Calculations on TaHgS2 (#194) (wavelength: 633, thickness: 200) with PBEsol, for the best-conducting or the mean polarisation (remark: above a zero of ε1 at 1.70 eV that is too damped to count) yield an energy of the lowest plasmon for the best-conducting or the mean polarisation of 18.94 eV.

With r²SCAN+rVV10, we obtain for LiSb3O7 (#7) a density of 6.31 g/cm³, an energy above competing phases of 20 meV/atom and a cohesive energy of 4.43 eV/atom.

Calculations on ZrSCl (Pmmn) with r²SCAN+rVV10, for the best-conducting or the mean polarisation yield an energy of the lowest plasmon for the best-conducting or the mean polarisation of 2.44 eV.

With r2SCAN, we obtain for HfAl5 (P4/mmm) a volume of 16.6 Å³ per atom.

Calculations on Pt2Mg3Li (#224) with r²SCAN+rVV10 yield a volume of 19.3 Å³ per atom.

Calculations on HgBiAgBr6 (#146) with r²SCAN+rVV10 yield a volume of 30.3 Å³ per atom.

With HSE06, we obtain for ordered Sc0.5Al0.5N (#26) a calculated least direct gap of 4.27 eV.

With r²SCAN+rVV10, we obtain for BaH5SB (#8) a bulk modulus of 20 GPa.

With r2SCAN, we obtain for AlBe3Pd2Rh2 (#123) a phonon-limited resistivity at 300 K along the best direction in r2SCAN of 4.39 μΩ cm, a ratio of the highest to the lowest resistivity by direction in r2SCAN of 1.2, a phonon-limited resistivity at 77 K by Ziman's formula in r2SCAN of 0.46 μΩ cm, a rise of the phonon-limited resistivity with temperature at 300 K of 0.42 % per K, a Drude lifetime of the electrons at 300 K in r2SCAN of 32.5 fs and a plasma energy in r2SCAN of 5.69 eV.

With r²SCAN+rVV10, we obtain for strontium chlorite (Sr(ClO2)2) (#12) a net magnetic moment of 0.00 μB per atom.

With r²SCAN+rVV10, we obtain for AuKI3 (#12) a net magnetic moment of 0.00 μB per atom.

With r2SCAN, we obtain for Na2BaUOS4 (Imm2) an energy above competing phases of 125 meV/atom.